DFT results

Cs2Mg2Zn6As3P3 (Fmm2, no. 42), Fmm2 order with 47% unlike pairs; HSE06; theoretical energy band gap: 1.12 eV
La4ZnCd2HgSi4 (C2, no. 5), at 4.5 GPa; PBEsol; DOS near EF (about ±0.4 eV): 0.622 states/eV per atom